First-principles data

HSE06 gives interstitial B in monoclinic HfO2 in P21/c (net spin 1 μB at charge -2 and 0 μB at charge -3, in a metastable form at charge -2) (remark: one charge is never the lowest (negative U); the host also self-traps holes; such values missed their lab check) an emission width at 0 K (hole capture at charge -3) of 0.47 eV. HSE06 gives a substitutional palladium impurity at the silicon site in 4H-silicon carbide (at a hexagonal (h) Si lattice site, total spin moment 0 μB in the +2 charge state and 1 μB in the +1 charge state) (remark: such values missed their lab check) an emission width at 0 K (electron capture at charge +2) of 0.34 eV. DD-r2SCAN gives the iron interstitial in β-silicon nitride (total magnetization (μB): 3 for q = -1, 2 for q = -2, metastable minimum for q = -2) (remark: such values missed their lab check) an emission width at 0 K (hole capture at charge -2) of 0.53 eV. HSE06 predicts that a titanium substitutional in diamond cubic silicon (total spin moment of 0 μB in the 0 charge state and 1 μB in the -1 charge state) (remark: such values missed their lab check) has an emission width at 0 K (electron capture at charge 0) of 0.07 eV and an emission width at 0 K (hole capture at charge -1) of 0.07 eV.